Calculations on PbZnSe2 (P63mc) with WC (remark: doubtful: it includes the strain energy of another functional's geometry) yield an enthalpy of formation of -0.43 eV per atom.